Calculated properties

Calculations on a surface Ru atom (bonded to H, O and 9 Ru; 1.2 Å below the adsorbate-free surface's top heavy atom) beside reacted PhSH (split into C6H5S (on O and Ru) and H (on Ru)) on 0.25 ML O(hcp)/Ru(0001)-(2×2) (at a coverage of 0.99/nm²) with RPBE ΔSCF on r2SCAN+rVV10 geometries (remark: its lab check passed, but had no case like this; other products may be lower) yield a Ru 3d5/2 binding energy (referenced to the Fermi level, calibrated to one measured line) of 280.10 eV and a ΔEB(Ru 3d5/2) relative to the substrate line of 0.11 eV.